First-principles data

[RPBE] half-Heusler MnPtSb(110) slab, slab: large: DFT-RPBE adsorption energy E_ads of O = 0.34 eV
[RPBE] Hf3Ti3BBi2(10-10) slab (P-62m, no. 189): DFT-RPBE adsorption energy E_ads of O = -2.86 eV
[RPBE] Li2PdPtIn(0001) slab (R3m, no. 160): DFT-RPBE adsorption energy E_ads of O = 0.03 eV, CO adsorption energy using the revised PBE functional of Hammer, Hansen and Nørskov = -1.26 eV, RPBE adsorption energy difference ΔE_O − ΔE_CO = 1.29 eV
[RPBE] YAu2(110) slab (I4/mmm, no. 139): DFT-RPBE adsorption energy E_ads of O = 0.46 eV, CO adsorption energy using the revised PBE functional of Hammer, Hansen and Nørskov = -0.47 eV, RPBE adsorption energy difference ΔE_O − ΔE_CO = 0.92 eV
[RPBE] Mg4Co2Rh5P6 (I4/mmm), (111) surface: DFT-RPBE adsorption energy E_ads of O = -0.07 eV, CO adsorption energy using the revised PBE functional of Hammer, Hansen and Nørskov = -1.29 eV, RPBE adsorption energy difference ΔE_O − ΔE_CO = 1.23 eV
[RPBE] MgPd4 (P213, no. 198) (remark: +0.70 eV on another face): DFT-RPBE adsorption energy E_ads of O = 0.96 eV
[RPBE] AgCu2AsTe4(112) slab (I-42m, no. 121): DFT-RPBE adsorption energy E_ads of O = 1.53 eV
[RPBE] Ta3In2C2(0001) slab (P-3m1, no. 164), slab: large: DFT-RPBE adsorption energy E_ads of O = 0.25 eV, CH3 adsorption energy using the revised PBE functional of Hammer, Hansen and Nørskov = 0.73 eV, RPBE adsorption energy difference ΔE_O − ΔE_CH3 = -0.49 eV
[RPBE] Ni3Pt13Cu2(0001) slab (P-31m, no. 162): DFT-RPBE adsorption energy E_ads of O = 1.97 eV, OH adsorption energy using the revised PBE functional of Hammer, Hansen and Nørskov = 1.13 eV, RPBE adsorption energy difference ΔE_O − ΔE_OH = 0.84 eV
[RPBE] Bi5NiPd10Te7(0001) slab (P3m1, no. 156): DFT-RPBE adsorption energy E_ads of O = 1.60 eV, OH adsorption energy using the revised PBE functional of Hammer, Hansen and Nørskov = 0.99 eV, RPBE adsorption energy difference ΔE_O − ΔE_OH = 0.61 eV
[RPBE] Pt5Ga3(221) slab (Cmmm, no. 65): DFT-RPBE adsorption energy E_ads of O = 0.99 eV, CO adsorption energy using the revised PBE functional of Hammer, Hansen and Nørskov = -1.27 eV, RPBE adsorption energy difference ΔE_O − ΔE_CO = 2.26 eV
[RPBE] Ni2GeAs (P-6m2, no. 187), slab: large (remark: +0.62 eV on another face): DFT-RPBE adsorption energy E_ads of O = 0.98 eV
[RPBE] MgPt3In5Te (Fmm2) (remark: −0.47 eV on another face): DFT-RPBE adsorption energy E_ads of O = -0.21 eV
[RPBE] Pd4B(001) slab (Pm, no. 6): DFT-RPBE adsorption energy E_ads of O = -0.13 eV, CO adsorption energy using the revised PBE functional of Hammer, Hansen and Nørskov = -1.22 eV, RPBE adsorption energy difference ΔE_O − ΔE_CO = 1.09 eV
[RPBE] Rh3SnBi(001) slab (Pnma, no. 62): DFT-RPBE adsorption energy E_ads of O = 0.96 eV, CO adsorption energy using the revised PBE functional of Hammer, Hansen and Nørskov = -1.71 eV, RPBE adsorption energy difference ΔE_O − ΔE_CO = 2.67 eV
[RPBE] NiZn2(012) slab (Pnma, no. 62) (remark: relaxed again to a volume 8% larger than its try's): DFT-RPBE adsorption energy E_ads of O = 0.07 eV, CO adsorption energy using the revised PBE functional of Hammer, Hansen and Nørskov = -1.31 eV, RPBE adsorption energy difference ΔE_O − ΔE_CO = 1.38 eV
[RPBE] Ni5Pt4(001) slab (C2/m, no. 12), slab: large: DFT-RPBE adsorption energy E_ads of O = 1.57 eV
[RPBE] HfTaN(001) slab (P4/nmm, no. 129): DFT-RPBE adsorption energy E_ads of O = -0.16 eV
[RPBE] Mg4MnRh6P6(111) slab (Im-3m, no. 229): DFT-RPBE adsorption energy E_ads of O = -0.19 eV, CO adsorption energy using the revised PBE functional of Hammer, Hansen and Nørskov = -1.14 eV, RPBE adsorption energy difference ΔE_O − ΔE_CO = 0.95 eV
[RPBE] Ni11Pt20Cu4Au4Zn3(100) slab (Cmmm, no. 65), slab: large: DFT-RPBE adsorption energy E_ads of O = 2.98 eV, OOH adsorption energy using the revised PBE functional of Hammer, Hansen and Nørskov = 4.61 eV, RPBE adsorption energy difference ΔE_O − ΔE_OOH = -1.63 eV
[RPBE] CsTi2W7Si18N36 (P-6m2), (0001) surface, slab: large: DFT-RPBE adsorption energy E_ads of O = 3.32 eV
[RPBE] Pd3Cu21Ag2Au10(001) slab (C2/m, no. 12), slab: large (remark: relaxed again to a volume 9% larger than its try's): DFT-RPBE adsorption energy E_ads of O = 2.76 eV, OOH adsorption energy using the revised PBE functional of Hammer, Hansen and Nørskov = 4.38 eV, RPBE adsorption energy difference ΔE_O − ΔE_OOH = -1.61 eV
[RPBE] NbNi3 (P21/m): DFT-RPBE adsorption energy E_ads of O = -0.82 eV, DFT-RPBE adsorption energy E_ads of C = 2.21 eV, RPBE adsorption energy of C relative to that of O = 3.03 eV
[RPBE] Ni2AsTe2(0001) slab (P63/mmc, no. 194), slab: large: DFT-RPBE adsorption energy E_ads of O = 2.14 eV, OH adsorption energy using the revised PBE functional of Hammer, Hansen and Nørskov = 1.29 eV, RPBE adsorption energy difference ΔE_O − ΔE_OH = 0.85 eV